Computed values

Task: estimate the r2SCAN result for C sitting interstitially at the (113) twin boundary in TiSi2 (C54 structure) (most stable interstitial site, one solute atom per 0.72 nm², with a the shortest axis and c the longest) (remark: not checked against measurements).
Answer: E_seg relative to a bulk TiSi2 interstitial site (negative = bound) -1.82 eV

Q: What does RPBE give for interstitial O at the coincidence interface of C54 TiSi2(001) with Si-terminated 3C-SiC(111) (one solute atom per 0.59 nm², matched at 3:7 surface cells, rotated by 10.7°, SiC strained by 1.6% and 1%, with a the shortest axis and c the longest) (remark: not checked against measurements; an idealized interface, with no sites tried inside the SiC)?
A: The ground-state-site segregation energy from an interstitial site in bulk TiSi2 (negative if energetically favourable) is -2.28 eV.

Task: estimate the r2SCAN result for interstitial C at the coincidence interface of C54 TiSi2(001) with bcc Ta(110) (area per solute atom 1.18 nm², surface unit cell ratio 6:15, rotation angle 10.7°, Ta strain 1.6% and 0.2%, axis convention a < b < c) (remark: not checked against measurements; an idealized interface, with no sites tried inside the Ta).
Answer: ground-state-site segregation energy from an interstitial site in bulk TiSi2 (negative if energetically favourable) -3.20 eV

Task: estimate the PBEsol result for interstitial C at the metastable form of the coincidence interface of C54 TiSi2(001) with N-terminated TiN(111) (one solute atom per 1.38 nm², matched at 7:19 surface cells, rotated by 4.2°, TiN strained by -3.1% and -3.6%, with a the shortest axis and c the longest) (remark: not checked against measurements; an idealized interface, with no sites tried inside the TiN; the clean interface may be only metastable).
Answer: ground-state-site segregation energy from an interstitial site in bulk TiSi2 (negative if energetically favourable) -1.90 eV

Task: estimate the r2SCAN result for interstitial N at the coherent interface of C54 TiSi2(001) with O-terminated α-quartz SiO2(0001) (one solute atom per 0.59 nm², matched at 1:1 surface cells, rotated by 0.1°, SiO2 strained by -2.9% and -3.4%, with a the shortest axis and c the longest) (remark: not checked against measurements; an idealized interface, with no sites tried inside the SiO2).
Answer: ground-state-site segregation energy from an interstitial site in bulk TiSi2 (negative if energetically favourable) -2.41 eV

Q: What does PBEsol give for interstitial C at the coincidence interface of C54 TiSi2(001) with Ru(0001) (area per solute atom 0.79 nm², surface unit cell ratio 1:3, rotation angle 29.9°, Ru strain 2% and 1.4%, axis convention a < b < c) (remark: not checked against measurements; an idealized interface, with no sites tried inside the Ru)?
A: The ground-state-site segregation energy from an interstitial site in bulk TiSi2 (negative if energetically favourable) is -0.67 eV.